[PBE] AgAu (P-6m2), (11-20)-oriented surface, 4.4 Å film: work function = 4.9 eV
[r2SCAN+SOC] ZrTiSi2 (Pmn21), (010) surface, 13.4 Å film: work function = 2.5 eV
[rev-vdW-DF2] CaYAgGe (C2/m), (100) surface, 11.0 Å film: work function = 3.0 eV
[RPBE] Ta2Se (P4/nmm), (100)-oriented surface, 6.7 Å film: work function = 3.5 eV
[PBEsol] Al2RhRu, (110) slab, about 10 Å thick, with Ti for the outermost Al: work function = 4.8 eV
[PBE] RuTiO4 (Cmmm), (010)-oriented surface, 13.3 Å film: work function = 5.9 eV
[PBEsol] ZrGe, (10-10) slab, about 10 Å thick: work function = 4.2 eV
[PBEsol] CoMnB4 (Pmm2), (110)-oriented surface, 9.4 Å film (remark: doubtful): work function = 5.3 eV
[PBE] ZrTiC2 (P4/mmm), (110)-oriented surface, 6.8 Å film: work function = 4.0 eV
[HSE06] Hf3S5Se, As substituting for S (site 1 of 2) in a sheet, 20% As (remark: doubtful): work function = 6.7 eV
[AM05] Mo, (111) slab, about 8 Å thick, with Nb for the outermost Mo: work function = 3.5 eV
[PBEsol] fcc Cu, (111)-oriented surface, 10.3 Å film: work function = 4.9 eV [experiment: work function 4.9 eV (single crystal, (111) face, photoemission)]
[HSEsol] SnHfSe4, two-dimensional crystal (remark: doubtful: the step to a band edge, which was taken from another method's bands, may not hold here): work function = 6.2 eV
[PBEsol] TiSb2 (I4/mcm), (101)-oriented surface, 6.5 Å film: work function = 4.4 eV
[PBE+D3(BJ)] VOClBr (Imm2), sheet, 2 layers (remark: doubtful): work function = 5.9 eV
[HSEsol] Bi, (11-20) slab, about 12 Å thick, with Sn for the outermost Bi (remark: doubtful: this k-mesh is coarse for a metal): work function = 4.1 eV
[PBEsol] 2H-Ag, (11-20)-oriented surface, 5.7 Å film: work function = 4.3 eV [experiment: Ag (Fm-3m): work function 4.64 eV]
[LDA] Cu3Ni (C2/m), (010)-oriented surface, 7.5 Å film: work function = 4.8 eV
[PBE] PdAu (P4/nmm), (100) surface, 4.3 Å film: work function = 5.0 eV
[r²SCAN] NbTaAsP (Imm2), (100)-oriented surface, 10.1 Å film: work function = 4.7 eV
[HSE06] monoclinic NiP2, (001)-oriented surface, 9.7 Å film: work function = 5.1 eV
[LDA] Co2CaP2 (I4/mmm), (100)-oriented surface, 3.8 Å film: work function = 4.2 eV
[LDA] tetragonal SnP, (110)-oriented surface, 10.8 Å film: work function = 4.5 eV
[r²SCAN] CoPd (Pmmn), (100) surface, 5.3 Å film: work function = 4.4 eV